First-principles data

Q: What does HSE06@PBE give for a sheet of W3MoO8?
A: The electron affinity is 4.7 eV.

Task: estimate the MS2 result for a sheet of GeSe.
Answer: electron affinity 3.3 eV

Q: What does GGA-PBEsol give for a sheet of BiSb3Te6 (under an in-plane biaxial strain of +3%)?
A: The electron affinity is 4.8 eV.

Task: estimate the MS2 result for a sheet of CrSBr (uniaxially strained in-plane by +2.4%, normal to a shortest lattice vector, remaining dimensions unchanged).
Answer: electron affinity 5.2 eV

Q: What does GGA-PBEsol give for a sheet of ZrNCl (+1.5% uniaxial strain in its plane, at right angles to a shortest lattice vector, other dimensions held)?
A: The electron affinity is 4.8 eV.

Task: estimate the revTPSS result for a sheet of WCrO6 (+3% biaxial strain in its plane) (remark: doubtful).
Answer: electron affinity 8.2 eV

Q: What does GGA-PBEsol give for a sheet of B2PN (uniaxial strain εxx = -1.6%, x ∥ shortest lattice vector)?
A: The electron affinity is 3.2 eV.

Q: What does HSE give for a sheet of PtS2?
A: The electron affinity is 4.4 eV.

Q: What does AM05 give for a sheet of PtPdSe2S2?
A: The electron affinity is 4.3 eV.

Q: What does HSE give for a sheet of ZrSSe (under an in-plane biaxial strain of +1%) (remark: doubtful)?
A: The electron affinity is 4.9 eV.

Q: What does HSE06@PBE give for a sheet of Bi2Te2Se (remark: doubtful)?
A: The electron affinity is 4.7 eV.

Q: What does GGA-PBEsol give for a sheet of Al2SeS (constrained to the Ga2SeS lattice) (remark: doubtful)?
A: The electron affinity is 4.1 eV.

Task: estimate the r²SCAN result for a sheet of MnTiCl6.
Answer: electron affinity 5.7 eV

Q: What does GGA-PBE give for a sheet of HfZrTiSe6?
A: The electron affinity is 5.3 eV.

Task: estimate the RPBE result for a sheet of WMoS4 (under an in-plane biaxial strain of +1.5%).
Answer: electron affinity 4.2 eV

Task: estimate the DFT-LDA result for a sheet of Pb4S3Se (remark: doubtful).
Answer: electron affinity 3.7 eV

Q: What does GGA-PBE give for a sheet of Al2InGaTeSe3 (-2% biaxial strain in its plane) (remark: doubtful)?
A: The electron affinity is 3.9 eV.

Q: What does GGA-PBE give for a sheet of GeSb2Te4 (remark: doubtful)?
A: The electron affinity is 4.8 eV.

Q: What does DFT-LDA give for a sheet of HfW2S3Se3 (under an in-plane biaxial strain of +1.5%) (remark: doubtful)?
A: The electron affinity is 5.6 eV.

Task: estimate the HSE06@PBE result for a sheet of WO2.
Answer: electron affinity 4.6 eV

Q: What does GGA-PBE give for a sheet of Mo2S3Te (under an in-plane biaxial strain of +1.5%)?
A: The electron affinity is 4.2 eV.

Task: estimate the HSEsol result for a sheet of MgY2H8.
Answer: electron affinity 3.7 eV

Task: estimate the GGA-PBEsol result for a sheet of Ge3S2Se4 (remark: doubtful).
Answer: electron affinity 5.8 eV

Task: estimate the GGA-PBEsol result for a sheet of Sn2ZrPtS4Se4 (uniaxial strain of +1.5% in the sheet plane, transverse to the shortest primitive vector).
Answer: electron affinity 5.3 eV

Q: What does r²SCAN give for a sheet of Bi2S3 (constrained to the Bi2Se3 lattice)?
A: The electron affinity is 4.6 eV.

Q: What does r²SCAN give for a sheet of GeBiSbTe4 (+3% uniaxial strain along a shortest lattice vector) (remark: doubtful)?
A: The electron affinity is 4.3 eV.

Q: What does r²SCAN give for a sheet of In2SbAsSe3Te3 (remark: doubtful)?
A: The electron affinity is 4.9 eV.

Task: estimate the LAK result for a sheet of TiSn2Se6 (remark: doubtful: the result may owe much to the strain of another method's geometry).
Answer: electron affinity 5.7 eV

Q: What does GGA-PBEsol give for a sheet of LiGaBr4?
A: The electron affinity is 4.9 eV.

Task: estimate the r²SCAN result for a sheet of WSe2 (+1% biaxial strain in its plane).
Answer: electron affinity 3.9 eV

Q: What does GGA-PBE give for a sheet of HgZnBr4?
A: The electron affinity is 4.8 eV.

Q: What does HSE06@PBE give for a sheet of HfZr2S6 (uniaxial strain of +1.5% in the sheet plane, transverse to the shortest primitive vector)?
A: The electron affinity is 4.8 eV.